First-principles data

Task: estimate the r2SCAN molecular dynamics result for the recoil ejection of MoF from the surface of clean Mo(100) surface after addition of 2.5 F/nm² (kick along the outward normal to the group MoF as a whole with ligands that it shared with its neighbours, which has 9 Mo-Mo and 1 F-Mo bonds to the surface and whose Mo lies 1.67 Å below the highest atom, 0.79 nm² cell at 0 K, one trajectory after a recoil of 7.908 eV).
Answer: normal component of the MoF kinetic energy after 167.4 fs 0.78 eV and normal component of the MoF kinetic energy after 216.43 fs 0.50 eV